Computed values

the gas-phase dissociation Ti(MeCp)Br3⁻ → TiBr3 + MeCp⁻ was studied in ωB97M-V//ωB97X-D3(BJ) (remark: not checked against measurements), where its ΔE_diss(0 K) equals 4.01 eV.